First-principles data

[PBE] ordered Sn₀.₅Si₀.₅O₂ [C2]: volume per atom = 18.4 Å^3/atom